CrNbF6 (space group I4/mmm, #139) was studied in r²SCAN+U, where its ΔHf equals -3.05 eV/atom. A vacancy on the Ag sublattice (V(Ag)) in Ag2Zn3F8 (space group C2/m, #12) was studied in r²SCAN with HSE06 band edges (remark: further charges may be stable; Its formation energy is below zero at every Fermi level, so either the crystal takes up this defect in bulk, or a competing phase that would limit it isn't listed), where its zero-phonon line (ZPL) for electron capture at q = 0 equals 1.63 eV, its dFC (electron capture, initial charge state 0) equals 1.43 eV, its average phonon energy for electron capture in charge state 0 equals 43 meV, its lower limit on the Huang–Rhys factor for electron capture by a center of charge 0 equals 32.9 and its classical activation energy for non-radiative electron capture by a centre of charge 0 equals 0.01 eV. Within DFT-r2SCAN, the BaMgInAl2(011) surface (space group Imm2, #44) (Ba termination above Al and, on the other side, Mg termination above In) is found to have a mean E_surf of 0.84 J/m² and an average of the principal surface stresses (mean of both faces, tension positive) of 1.0 N/m. Within DFT-HSE06, the ordered ZnGeAs0.5P1.5(001) surface (space group C2, #5) (a half-occupied layer of As termination above Zn, from the bulk band edges) is found to have a conduction band minimum below the vacuum level of 3.18 eV. The (110) surface of antiperovskite Mn3RhN (space group Pm-3m) (ending in half a plane of Mn over MnRhN) was studied in DFT-r2SCAN, where its outward displacement of the outermost Mn atoms relative to the slab centre equals -0.25 angstrom. Within DFT-r2SCAN, a random alloy of Y1.5La0.5O3 (space group Ia-3) is found to have an average Y–O bond length of 2.30 angstrom and an average La–O bond length of 2.41 angstrom. Within DFT-r2SCAN, the Ni2Ga(11-20) surface (space group P63/mmc, #194) (Ni2Ga termination above Ni2Ga) is found to have a workfunction of 4.91 eV. Within DFT-HSE06, migration of the Ni interstitial in scandia (bixbyite, q=0) (remark: this method missed its lab check) is found to have a 3D migration barrier of 0.81 eV. the Co5Ir(001) surface (space group C2/m, #12) (a half-occupied layer of Ir termination above Co) was studied in DFT-r2SCAN, where its workfunction equals 4.64 eV. A random alloy of Ru0.25Cr0.75Si (space group P213) was studied in DFT-r2SCAN, where its ΔE_mix equals -6.6 meV/atom, its alloy interaction parameter equals -0.070 eV per shared site, its density equals 6.11 g cm⁻³ and its (V − V_Vegard)/V_Vegard equals 0.3 %. the CeCo3B2(0001) surface (space group P6/mmm, #191) (a half-occupied layer of CeB2 termination above 3 Co) was studied in DFT-r2SCAN, where its isotropic surface stress f (tensile positive) equals 1.4 N/m. Interstitial Y in Y4Al2O9 (space group P21/c) (in the growth that favours it most) was studied in r²SCAN with HSE06 band edges, where its defect formation energy at the valence band maximum (q = -3) equals 22.04 eV. Within r²SCAN+rVV10 with HSE06 band edges, Cl on Se's site in BiSe2 (space group C2/m) (site 4i at 0.35 0 0.39) is found to have a (+1/0) donor level above the valence band of 1.03 eV and a (+1/0) donor level below the conduction band of 0.00 eV. Within DFT-r2SCAN, dilute-limit Ni incorporation in copper (remark: it replaces Cu) is found to have an E_sol relative to the pure solute element of 0.06 eV, a heat of solution ΔH_sol at the solubility limit of 0.06 eV and a volume change of -1.3 Å³ per solute atom. Within r²SCAN with HSE06 band edges, V on Ga's site in Sr2LaGaO5 (space group Fmmm) (in the growth that favours it most) is found to have a defect formation energy at the valence band maximum (q = +2) of -4.34 eV, a defect formation energy at the valence band maximum (q = +1) of -1.91 eV, a defect formation energy at the valence band maximum (q = 0) of 1.25 eV, a defect formation energy at the valence band maximum (q = -1) of 5.24 eV and a defect formation energy at the valence band maximum (q = -2) of 9.75 eV. An O self-interstitial (O(i)) in ZnSc2O4 spinel was studied in r²SCAN with HSE06 band edges (remark: further charges may be stable), where its 0–0 transition energy for hole capture starting from charge state -2 equals 2.91 eV, its E_rel (h⁺ capture at q = -2) equals 1.08 eV, its average phonon energy for hole capture in charge state -2 equals 58 meV, its lower-bound estimate of the Huang–Rhys parameter S for hole trapping in charge state -2 equals 18.5, its classical barrier for nonradiative hole capture in charge state -2 equals 0.78 eV and its emission peak energy for radiative hole capture in charge state -2 equals 1.83 eV.